{"formula": "SiH₂Cl₂* → SiH₂Cl* + Cl* elementary reaction on Si-terminated NiSi₂ ((111) facet) with an Cl precoverage of 8.7 per nm²", "case": "surface cell area 1.15 nm²", "xc": "rev-vdW-DF2", "remark": "this method missed its lab check on clean surfaces' barriers; the surface itself rearranges; the barrier may be too high, as the path starts above the reactants' lowest state; the layer rearranges into a higher form than its reference, and a lower one may exist", "activation barrier from the adsorbed reactant [eV]": 3.06}
{"formula": "splitting of chemisorbed SiH₂Br₂ into adsorbed SiH₂Br and a bromine adatom on Si-terminated Mo₅Si₃(110)", "xc": "rev-vdW-DF2", "remark": "this method missed its lab check; it probably has a faster way to split", "activation barrier from the adsorbed reactant [eV]": 0.64, "energy of the transition state relative to the gas-phase reactant [eV]": -0.83}
{"formula": "SiH₂I₂* → SiH₂I* + I* on Si/Ti-terminated Ti₅Si₃(0001)", "xc": "rev-vdW-DF2", "remark": "this method missed its lab check; the program warned about an electronic state; an adsorbate has partly split; it probably has a faster way to split", "activation barrier from the adsorbed reactant [eV]": 0.31}
{"formula": "cleavage of CHCC* into CCC* and H* on Al/Cu-terminated η2-CuAl(001) (setting with b shortest and a longest)", "xc": "rev-vdW-DF2", "remark": "this method missed its lab check", "activation barrier from the adsorbed reactant [eV]": 2.21}
{"formula": "SiH₃Cl(a) → SiH₃(a) + Cl(a) on Si-terminated Mo₃Si(110) predosed to a coverage of 17.0 O atoms/nm²", "case": "surface cell area 1.35 nm²", "xc": "r²SCAN+rVV10//rev-vdW-DF2", "remark": "the same calculation in rev-vdW-DF2 missed its lab check on clean surfaces' barriers; the surface itself rearranges; the layer rearranges into a lower form than its reference; it may split as it lands; the layer has a lower arrangement that the search missed; the barrier may be too high, as the path starts above the reactants' lowest state; counts from the reactant's rearranged layer; the top may be too high, as its layer is in a higher form than the reactant's; the search may have missed a lower arrangement of the layer; may include a further rebuilding of the surface", "activation barrier from the adsorbed reactant [eV]": 3.02}
{"formula": "decomposition of adsorbed N(CH₃)₂ to adsorbed CH₃NCH₂ and adsorbed H on aluminum-terminated Al₃Ta(110) with 17.2 preadsorbed aluminum atoms per square nanometer", "case": "surface cell area 1.4 nm²", "xc": "r²SCAN+rVV10//rev-vdW-DF2", "remark": "the same calculation in rev-vdW-DF2 missed its lab check on clean surfaces' barriers; the barrier may be too high, as the path starts above the reactants' lowest state; the saddle has no imaginary mode on a rigid slab", "activation barrier from the adsorbed reactant [eV]": 2.01, "energy of the transition state less that on the clean surface, both relative to the gas [eV]": 0.42}
{"formula": "decomposition of adsorbed CHCHCHCHCCHCH to adsorbed CHCHCCHCH and adsorbed C₂H₂ on the Rh(100) surface", "xc": "optB88-vdW//rev-vdW-DF2", "remark": "the same calculation in rev-vdW-DF2 missed its lab check", "activation barrier from the adsorbed reactant [eV]": 0.93}
{"formula": "Al(CH₃)₃* → Al(CH₃)₂* + CH₃* on Al-terminated Al₃Ti(110) with 17.1 preadsorbed Al atoms/nm²", "case": "surface cell area 1.4 nm²", "xc": "optB88-vdW//rev-vdW-DF2", "remark": "the same calculation in rev-vdW-DF2 missed its lab check on clean surfaces' barriers; the surface itself rearranges", "activation barrier from the adsorbed reactant [eV]": 0.12, "reverse activation barrier from the separately adsorbed products [eV]": 0.11, "energy of the transition state relative to the gas-phase reactant [eV]": -0.68}
{"formula": "the reaction BOC(CH3)(CHC(CH3)(O))* → acac* + B* on Mo(111)", "case": "acac: acetylacetonate", "xc": "optB88-vdW//rev-vdW-DF2", "remark": "the same calculation in rev-vdW-DF2 missed its lab check", "activation barrier from the adsorbed reactant [eV]": 0.82}
{"formula": "the reaction Mo(N(CH3)2)* → Mo* + N(CH3)2* on Mo/Si-terminated tetragonal MoSi2(110)", "xc": "rev-vdW-DF2", "remark": "this method missed its lab check", "activation barrier from the adsorbed reactant [eV]": 0.98}
{"formula": "surface step Rh(C₂H₄)₂(ads) → Rh(C₂H₄)(ads) + C₂H₄(ads) on Al/Rh-terminated RhAl(110) with a preadsorbed AlCl coverage of 5.9 nm⁻²", "case": "surface cell area 1.01 nm²", "xc": "r²SCAN+rVV10//rev-vdW-DF2", "remark": "the same calculation in rev-vdW-DF2 missed its lab check on clean surfaces' barriers; the barrier may be too high, as the path starts above the reactants' lowest state; the layer rearranges into a higher form than its reference, and a lower one may exist; the barrier may be too low, as DFT didn't follow the whole path", "activation barrier from the adsorbed reactant [eV]": 2.82, "energy of the transition state less that on the clean surface, both relative to the gas [eV]": 1.35}
{"formula": "CH₃CH₂CHC* → CH₃CHCHC* + H* on Al/Cu-terminated θ-CuAl₂(101)", "xc": "r²SCAN+rVV10//rev-vdW-DF2", "remark": "the same calculation in rev-vdW-DF2 missed its lab check", "activation barrier from the adsorbed reactant [eV]": 1.24}